According to HSE06+D3(BJ), Al2S3 (P3m1) (on the lattice of Al2Se3) has a calculated bandgap of 3.1 eV. In the lab, unstrained Al2S3 (P61) shows a band gap of 4.1 eV. At the LDA level, ordered In0.5Ga2.5BP4 (R3m) (on the lattice of InGa5B2As8) (remark: doubtful: the gap is so narrow that the bands may be crossed or inverted) shows a calculated bandgap of 0.0 eV. According to HSE06, NbN (I4_1md) (+1.2% biaxial strain in the (001) plane) has a calculated bandgap of 0.9 eV. Experiment gives unstrained NbN (δ, cubic, Fm-3m) a band gap of 0 eV (a metal, no gap). According to HSE06, InAlSiS (Cc) has a calculated bandgap of 1.9 eV. At the r²SCAN level, Cd5SrO6 (C2/m) shows a calculated bandgap of 0.8 eV. At the r2SCAN+SOC level, HfCu2Rb2S4 (C222) (-1.5% uniaxial strain along [001]) shows a calculated bandgap of 2.4 eV. According to rVV10, RuNa2Cl6 (R-3) has a calculated bandgap of 0.0 eV. At the M08-HX level, InGa2AlAs4 (Pmm2) (+2.4% biaxial strain in the (100) plane, other dimensions held) shows a calculated bandgap of 3.3 eV. At the PBEsol level, NbYO4 (P2/c) (+2.4% uniaxial strain along [100]) shows a calculated bandgap of 3.4 eV. Experimentally, unstrained NbYO4 (C2/c) has a band gap of 4.1 eV. According to HISS, ordered Pd4Sn0.5Ge0.5 (C2/m) has a calculated bandgap of 0.0 eV. According to HSE06, AgAu4Ti (C2/m) has a calculated bandgap of 0.0 eV. At the AM05 level, K3RbGe2As4 (Cm) (+1% uniaxial strain along [100]) shows a calculated bandgap of 0.9 eV.